WC gives L12 FePt₃ (remark: not the ground state) a density of states within about 0.4 eV of the Fermi level of 1.069 states/eV per atom, a spin polarisation near the Fermi level of -39.30 % and a largest spin moment on one atom of 3.301 μB. In experiments on it, the ordered moment is 3.3 μB (Cu3Au type, for Fe, 0 K, saturation moment).

PBEsol gives Cu₂SiGeAs₂Te₂ in R3m (2/2 SL) a volume of 23.7 Å³ per atom.

OFR2 gives TaMoVCrC₂ in Pm (2/2 SL) a theoretical band gap of 0.00 eV.

PBEsol predicts that K₂NbCl₂Br₄ in C2/m has a density of states within about 0.4 eV of the Fermi level of 0.745 states/eV per atom.